* NaCl-type NaH(001) surface, 21.5 Å thick: DFT-PBEsol electron affinity χ 0.9 eV